* ScGaB$_2$N$_4$ (space group Cmmm): revTPSS density of electronic states g(E) within roughly 0.2 eV on either side of the Fermi level 0.165 states/eV per atom
* FeNiPt$_8$ (space group P2/m): optB86b-vdW calculated E$_{gap}$ 0.00 eV
* W$_2$Ti$_4$C$_5$Si (space group P3m1): HSE06 calculated E$_{gap}$ 0.00 eV
* NaSe (space group R3m): HSE06 lattice parameter a 4.639 Å, length of lattice vector c 16.72 Å, ρ$_{calc}$ 3.260 g/cm^3, ⟨d$_{NN}$⟩ 2.695 Å [experiment: NaSe (Li2O2 type, P63/mmc): density = 3.35 g/cm³]
* AlSb (space group F-43m), +1% uniaxial strain along [110]: HSE06 calculated E$_{gap}$ 1.71 eV [experiment: unstrained AlSb (zincblende, F-43m): band gap = 1.63 eV]
* TaVCu$_6$Zn$_4$ (space group I4/mmm), at a pressure of 15 GPa: PBEsol density of electronic states g(E) within roughly 0.4 eV on either side of the Fermi level 0.453 states/eV per atom
* SrAuGe$_3$ (space group I4mm): PBEsol lowest zone-center optical phonon frequency (negative if imaginary) 69.78 1/cm
* KNaPb$_2$Br$_6$ (space group R3), ε_[1-100] = +2.4%, uniaxial: r2SCAN energy difference ΔE with respect to the unstrained lattice 0.791 meV per atom, uniaxial stress σ (positive in tension) 0.298 GPa
* K$_2$BeGeTe$_4$ (space group I-4), ε$_{biax}$ = +2% in the (001) plane: SOGGA11 calculated smallest valence-to-conduction band gap at the same k-point 1.655 eV
* W2Ru3Cu3 (space group Amm2): HSE06 formation enthalpy 0.19 eV atom⁻¹
* TiWIr$_6$ (space group P4/mmm): r2SCAN resistivity ρ at 300 K 8.9 μΩ cm
* BeCdSSe (space group P3m1): WC volume 20.5 Å3/atom
* CuAu$_7$Ag$_2$ (space group C2): PET-OMat-S (machine-learned potential) bulk modulus B$_0$ 122 GPa
* Ba$_2$IrNiO$_6$ (space group Fm-3m), ε$_{biax}$ = +3% in the (001) plane: r2SCAN (remark: doubtful: two programs disagree under PBEsol) net spin moment 0.50 μ_B/atom
* Sc$_3$Bi$_2$Se (space group Immm): WC density of electronic states g(E) within roughly 0.2 eV on either side of the Fermi level 0.441 states/eV per atom
* TiHf2 (space group Cmmm): r2SCAN+SOC formation enthalpy 0.15 eV atom⁻¹
* cubic BaMoO$_3$, ε$_{biax}$ = +3.6% in the (001) plane: PBEsol lowest zone-center optical phonon frequency (negative if imaginary) 119.5 1/cm
* AlSiS (space group R-3m), ε$_{biax}$ = +1.5% in the (0001) plane: rev-vdW-DF2 volume 22.0 Å3/atom
* MgIn$_2$HfO$_6$ (space group R3), ε_[11-20] = -1.5%, uniaxial: HSE06 mean transverse normal strain 0.511 %
* VSe$_2$ (space group Pnma): PBEsol net spin moment 0.32 μ_B/atom
* KCoO$_2$ (space group P4/nmm), ε$_{biax}$ = -1% in the (001) plane: B3LYP (remark: not the ground state) calculated E$_{gap}$ 2.82 eV
* KCaI3 (space group R-3): PBEsol mean high-frequency relative permittivity 3.286, static refractive index n(0) averaged over directions 1.813, Δn (n$_e$ − n$_o$) -0.019
* Co$_2$CrS$_4$ (space group P-42m): HSE06 (remark: doubtful) calculated E$_{gap}$ 0.79 eV
* Ti$_2$MnB$_6$ (space group R-3m): LDA net spin moment 0.24 μ_B/atom
* CsLaO$_2$ (space group R3m): PET-MAD-S 1.6 (machine-learned potential) C$_{11}$ 143.6 GPa, C$_{12}$ 53.98 GPa, C$_{13}$ 25.00 GPa, C$_{33}$ 109.9 GPa, C$_{44}$ -10.90 GPa
* ZnGa$_2$SiAs$_3$P (space group Cm): r2SCAN volume 21.4 Å3/atom
* MnPtNi$_2$N (space group P4/mmm): LDA volume 10.6 Å3/atom
* GePb$_2$Si$_2$C$_4$Sn (space group P1), ε_[001] = +1%, uniaxial: PBEsol energy difference ΔE with respect to the unstrained lattice 0.998 meV per atom, uniaxial stress σ (positive in tension) 1.994 GPa
* Nb$_4$ZnAlC$_2$ (space group P-6m2): PBEsol density of electronic states g(E) within roughly 0.2 eV on either side of the Fermi level 0.449 states/eV per atom, G$_{VRH}$ 105.3 GPa, E$_{VRH}$ 263.4 GPa, C$_{11}$ 331.2 GPa, C$_{12}$ 97.48 GPa, C$_{13}$ 116.6 GPa
* Cs$_3$Au$_2$I (space group Immm), ε_[001] = -2%, uniaxial: r2SCAN (remark: without LO-TO splitting) highest Γ-point phonon frequency 83 1/cm
* Cu$_2$MgSiSe$_2$Te$_2$ (space group Fmm2): r2SCAN m$_h$* (harmonic average over directions) 0.363 m_e
* TaPd$_5$ (space group Cmmm), ε$_{biax}$ = +0.8% in the (010) plane: MACE-MPA-0 (machine-learned potential) lowest zone-center optical phonon frequency (negative if imaginary) 82.65 1/cm